DFT results

Calculations on Pd3Se2 (R32, #155) with r2SCAN+SOC yield a density of states within about 0.4 eV of the Fermi level of 0.373 states/eV per atom.
Calculations on a sheet of MnPdO4 (C2/m, #12) (2 layers thick) with rVV10 (remark: not the ground state) yield a net magnetic moment of 0.50 μB per atom.
Calculations on Co3Ge2 (R-3m, #166) with PBEsol+DMFT yield a calculated band gap of 0.00 eV.
With GGA-PBEsol, we obtain for a neutral Cs vacancy defect (Vac_Cs) in CsNpAgS3 (Cmcm, #63) (supercell size: 36 atoms) (remark: doubtful: the result may have an error that comes from the set-up or the analysis) a mean outward shift of the defect site's first shell of neighbours of -0.010 Å.
Calculations on Nb-site Zr (Zr_Nb) (4-fold site) in NaNb3O8 (Pmmn, #59) (1 of 12 replaced) with r²SCAN yield a substitution energy of 0.83 eV.
With rev-vdW-DF2, we obtain for C substituting for N (site 1 of 3) in YScN2 (C2) (1 in 24) (remark: doubtful: it includes the strain energy of another functional's geometry) a substitution energy of 4.07 eV.
With HSE, we obtain for Rh-site Pd (Pd_Rh) in LaRhC2 (P4_1, #76) (1 of 8 replaced) a substitution energy of 0.68 eV.
With rVV10, we obtain for a neutral Pd vacancy (site 1 of 2) in Zr2Pd3Te10 (P-1) (30-atom cell) a density of states within about 0.4 eV of the Fermi level of 0.475 states/eV per atom.
With SOGGA, we obtain for ordered Mg0.5Cd0.5Se0.5Te0.5 (I2_12_12_1, #24) (remark: doubtful) a mean electronic relative permittivity of 6.572 and a long-wavelength refractive index (mean over directions) of 2.563.
With GGA-PBEsol, we obtain for Cu-site Pd (Pd_Cu) (site 4 of 4) in Cu11Al (P-62m, #189) (1 of 33 replaced) a substitution energy of -0.27 eV.
With GGA-PBEsol, we obtain for a (100) film of Co3Pt4Ni2 (slab thickness of about 8 Å, surface indexed in the ordered cell) a lattice constant a of 3.725 Å, a lattice constant b of 7.834 Å, a mean distance to the nearest neighbour of 2.477 Å and a height between the outermost atoms of 6.301 Å.
With r2SCAN+rVV10, we obtain for the (010) surface of Ba2SnGe (Amm2) (5.2 Å film) (remark: doubtful: it includes the strain energy of another functional's geometry) a surface energy of 0.69 J/m².
With r2SCAN+SOC, we obtain for ordered Zr3Al0.5Ga0.5Se (Amm2, #38) a formation energy of -0.80 eV per atom.
With HSE, we obtain for ordered TaW1.5Mo0.5N3 (P3m1, #156) a density of states within about 0.4 eV of the Fermi level of 0.483 states/eV per atom.
With HSE, we obtain for HfTi2C2N(110) surface (I4mm, #107) (4.4 Å thick) a density of states within about 0.2 eV of the Fermi level of 0.202 states/eV per atom.
Calculations on B2 ScCo(110) surface (13.0 Å thick) with PET-OMat-S+D3(BJ) (machine-learned potential) yield a surface energy of 2.17 J/m².
With GGA-PBEsol, we obtain for CsK2InF4 (Cm, #8) a mean electron effective mass of 0.78 electron masses.
With N12, we obtain for a neutral Al vacancy defect (Vac_Al) (site 3 of 3) in ordered Mg0.5Zn1.5LaAl2 (P-4m2, #115) (supercell size: 30 atoms) a density of states within about 0.4 eV of the Fermi level of 0.462 states/eV per atom.
Calculations on Ag2InBS4(100) surface (I-4, #82) (13.9 Å thick) with HISS yield an ionization potential of 6.10 eV.
With r²SCAN, we obtain for YScAsTe(11-20) surface (R3m, #160) (6.0 Å thick) a calculated band gap of 0.00 eV.
With r²SCAN, we obtain for Hf2WIrO8(100) surface (Cmm2, #35) (10.2 Å thick) a calculated band gap of 0.00 eV.
Calculations on Ga-site Li (Li_Ga) (site 2 of 3) in Ba2PtPd3Ga4 (C222, #21) (1 of 12 replaced) with HSE yield a density of states within about 0.4 eV of the Fermi level of 0.420 states/eV per atom.
With mBEEF, we obtain for Hg substituting for Al (site 1 of 2) in Ta2Ru5Al3 (P-1) (1 in 9) a density of states within about 0.4 eV of the Fermi level of 0.405 states/eV per atom.
With r2SCAN+D3(BJ), we obtain for a neutral Te vacancy defect (Vac_Te) in ordered ZrSe1.5Te0.5 (C2/m, #12) (vs. pure elements, 36 atoms/cell) a formation energy of 2.51 eV.